With GFN1-xTB (tight binding), we obtain for a sheet of WMoS4 (+1% biaxial strain in its plane) a hole mass (harmonic mean over directions) of 1.075 m_e, an energy relative to the unstrained cell of 2.296 meV/atom and a mean in-plane stress, positive in tension of 1.184 N/m.
With r²SCAN, we obtain for trigonal ordered Cs₀.₅K₀.₅Br (P3̄m1, No. 164) a hole mass (harmonic mean over directions) of 1.583 m_e.
With PBE+D3, we obtain for CuAu-ordered Ga2PAs (P-4m2) (+1.6% biaxial strain in the (001) plane, other dimensions held) a hole mass (harmonic mean over directions) of 0.099 m_e, an energy relative to the unstrained cell of 5.632 meV/atom and a mean in-plane stress, positive in tension of 2.467 GPa.
Calculations on trigonal K₃AgCr₂O₈ (P3̄m1, No. 164) with r²SCAN (remark: doubtful) yield a hole mass (harmonic mean over directions) of 5.930 m_e.
Calculations on monoclinic ordered GaP₀.₂₅As₀.₇₅ (Pc, No. 7) (+2% biaxial strain in the (010) plane) with GGA-PBEsol yield a hole mass (harmonic mean over directions) of 0.071 m_e, an energy relative to the unstrained cell of 8.149 meV/atom and a mean in-plane stress, positive in tension of 3.026 GPa.
With GGA-PBEsol, we obtain for trigonal In₄YSc₃N₈ (P3m1, No. 156) (-3% biaxial strain in the (11-20) plane, other dimensions held) a hole mass (harmonic mean over directions) of 1.393 m_e, an energy relative to the unstrained cell of 25.26 meV/atom and a mean in-plane stress, positive in tension of -9.095 GPa.
Calculations on tetragonal LaYAl₂O₆ (I4̄2m, No. 121) (-1.2% uniaxial strain along [100]) with GGA-PBE yield a hole mass (harmonic mean over directions) of 0.999 m_e.
Calculations on tetragonal YSc₂In₃N₆ (I4mm, No. 107) with GGA-PBEsol (remark: doubtful) yield a hole mass (harmonic mean over directions) of 0.680 m_e.
With vdW-DF-cx, we obtain for monoclinic Pb₃Hg₂Se₅ (C2/m, No. 12) (remark: doubtful: the gap is so narrow that the bands may be inverted) a hole mass (harmonic mean over directions) of 0.458 m_e.
Calculations on trigonal Mg₆S₅Se (P3m1, No. 156) with PBE+D3(BJ) yield a hole mass (harmonic mean over directions) of 0.722 m_e.
With r²SCAN, we obtain for Mg2Sn2GeO8 (C2/m) (remark: doubtful) a hole mass (harmonic mean over directions) of 6.743 m_e.
Calculations on rhombohedral Sc₃BiO₆ (R3̄, No. 148) (R3 order with 12% unlike pairs) with GGA-PBEsol yield a hole mass (harmonic mean over directions) of 1.415 m_e and an energy relative to the R3 order with 50% unlike pairs of 17.83 meV/atom.